Calculated properties

With MACE-MPA-0 (machine-learned potential), we obtain for Zr2VN3 in C2/m (-1% biaxial strain in the (001) plane) an E(ε) − E(0) of 3.379 meV per atom and an avg. in-plane stress (+ = tension) of -4.868 GPa.

With MACE-MPA-0 (machine-learned potential), we obtain for thorium hexaboride in #221 (-0.8% biaxial strain parallel to (001)) an E(ε) − E(0) of 1.945 meV per atom and an avg. in-plane stress (+ = tension) of -4.027 GPa.

With PBE+D3(BJ), we obtain for zinc selenide in #129 (+3% biaxial strain parallel to (001)) an E(ε) − E(0) of 7.794 meV per atom and an avg. in-plane stress (+ = tension) of 1.841 GPa.

Calculations on InGaO3 in #148 (+2.4% biaxial strain parallel to (0001)) with PET-OMAD-S+D3(BJ) (machine-learned potential) yield an E(ε) − E(0) of 14.52 meV per atom and an avg. in-plane stress (+ = tension) of 8.440 GPa.

With LDA, we obtain for ordered Zn0.5Hg0.5Te in #160 (+2% biaxial strain parallel to (0001)) an E(ε) − E(0) of 6.547 meV per atom and an avg. in-plane stress (+ = tension) of 1.679 GPa.

With CHGNet 0.3.0 (machine-learned potential), we obtain for a sheet of In6Se5S (+1% uniaxial strain along a shortest lattice vector) an E(ε) − E(0) of 0.200 meV per atom and an in-plane uniaxial stress (+ tensile, − compressive) of 0.175 N/m.

Calculations on TaNb2VO10 in #6 (under uniaxial strain of -1.5% in the [100] direction, other dimensions fixed) with CHGNet 0.3.0 (machine-learned potential) yield an E(ε) − E(0) of 1.514 meV per atom and a uniaxial stress σ (positive in tension) of -2.575 GPa.

With r2SCAN, we obtain for InGa2As2Sb in #156 (+2.4% axial strain in the [1-100] direction) an E(ε) − E(0) of 3.425 meV per atom and a uniaxial stress σ (positive in tension) of 1.848 GPa.

With rev-vdW-DF2, we obtain for SnMgO2 in Imma (+3% biaxial strain in the (001) plane, other dimensions held) an E(ε) − E(0) of 17.46 meV per atom and an avg. in-plane stress (+ = tension) of 5.473 GPa.

Calculations on Ti8Si5Ge3 in P2/m (+1.5% biaxial strain in the (001) plane) with PBEsol (remark: doubtful) yield an E(ε) − E(0) of 3.361 meV per atom.

Calculations on Sr3Hf2SnO9 in #164 (+0.8% biaxial strain parallel to (0001)) with PBEsol yield an E(ε) − E(0) of 1.482 meV per atom and an avg. in-plane stress (+ = tension) of 2.380 GPa.

With PBEsol, we obtain for Ni5Al3 in Cmmm (-3% biaxial strain in the (001) plane) (remark: doubtful) an E(ε) − E(0) of 20.92 meV per atom.

Calculations on Pt10AuAlP2 in Pmmm (+1.5% biaxial strain in the (001) plane) with MACE-MPA-0 (machine-learned potential) yield an E(ε) − E(0) of 4.159 meV per atom and an avg. in-plane stress (+ = tension) of 2.757 GPa.

Calculations on Hf2Zr2C3N in R3m (+1.5% uniaxial strain along [0001]) with MACE-MPA-0 (machine-learned potential) yield an E(ε) − E(0) of 3.864 meV per atom and a uniaxial stress σ (positive in tension) of 6.492 GPa.

With PET-MAD-S 1.6 (machine-learned potential), we obtain for Pb3SiS8 in #166 (+0.8% biaxial strain parallel to (0001)) an E(ε) − E(0) of 0.591 meV per atom and an avg. in-plane stress (+ = tension) of 0.496 GPa.

With PBEsol, we obtain for a 2D slab of ordered GaTe0.5Se0.25S0.25 (uniaxial strain of -1% parallel to the shortest primitive vector) an E(ε) − E(0) of 0.787 meV per atom and an in-plane uniaxial stress (+ tensile, − compressive) of -0.687 N/m.

Calculations on ScInO3 in #161 (-3% biaxial strain parallel to (0001)) with PET-OMAD-S (machine-learned potential) yield an E(ε) − E(0) of 20.42 meV per atom and an avg. in-plane stress (+ = tension) of -9.411 GPa.

With PET-OMat-S (machine-learned potential), we obtain for Mn3PtNi8 in #123 (+3.6% biaxial strain parallel to (001)) an E(ε) − E(0) of 17.70 meV per atom and an avg. in-plane stress (+ = tension) of 6.182 GPa.

With MACE-MPA-0 (machine-learned potential), we obtain for CeC3O6H3 in R3m (-2% biaxial strain in the (0001) plane) an E(ε) − E(0) of 3.704 meV per atom and an avg. in-plane stress (+ = tension) of -2.902 GPa.

With r2SCAN, we obtain for InGaAlP3 in #156 (+1% biaxial strain parallel to (0001)) an E(ε) − E(0) of 2.397 meV per atom and an avg. in-plane stress (+ = tension) of 1.708 GPa.

Calculations on CdHgZnTe3 in P3m1 (+1.6% uniaxial strain along [11-20], other dimensions held) with PET-OMAD-S (machine-learned potential) yield an E(ε) − E(0) of 1.659 meV per atom and a uniaxial stress σ (positive in tension) of 1.024 GPa.

Calculations on ordered Hf0.4Zr0.6O2 in #12 (under +3% shear between [001] and [010]) with PBEsol yield an E(ε) − E(0) of 2.113 meV per atom and a shear stress of 2.109 GPa.

With rVV10, we obtain for PbZnO2 in #99 (-1.2% axial strain in the [110] direction) (remark: doubtful: it includes the strain energy of another functional's geometry) an E(ε) − E(0) of 3.401 meV per atom.

With CHGNet 0.3.0 (machine-learned potential), we obtain for InGa2PAs2 in P3m1 (-3.6% uniaxial strain along [1-100], other dimensions held) an E(ε) − E(0) of 6.683 meV per atom and a uniaxial stress σ (positive in tension) of -2.529 GPa.